Computed values

B1 lead(II) telluride, (001)-oriented surface, 16.4 Å film
functional: r2SCAN meta-GGA
conduction band minimum below the vacuum level: 3.62 eV
measured: PbTe (Fm-3m): electron affinity 4.6 eV

monoclinic Hf₂S₆Zr [C2/m], 2D form, 2 layers
functional: r2SCAN meta-GGA
conduction band minimum below the vacuum level: 5.26 eV

monoclinic CdI₄Pb [P2/m], 2D form, 2 layers
functional: DFT-LDA
conduction band minimum below the vacuum level: 4.32 eV

rhombohedral AlAsInSb [R3m], (112̄0)-oriented surface, 6.6 Å film
functional: DFT (PBE)
conduction band minimum below the vacuum level: 4.59 eV